DFT results

germanium (100) (clean p(2×2) asymmetric-dimer starting surface, HBr uptake 4.7 nm⁻²), recoil ejection of Br from the surface, 3.991 eV Br recoil perpendicular to and away from the surface, outermost site, 1 Br–Ge surface bond, cell area 1.28 nm², 0 K, one run by r2SCAN molecular dynamics → atomic-sphere magnetic moment of the Br at t = 18.39 fs 0.00 μ_B, atomic-sphere magnetic moment of the Br at t = 38.19 fs 0.00 μ_B, atomic-sphere magnetic moment of the Br at t = 60.19 fs 0.00 μ_B, atomic-sphere magnetic moment of the Br at t = 90.99 fs 0.33 μ_B, atomic-sphere magnetic moment of the Br at t = 132.79 fs 0.43 μ_B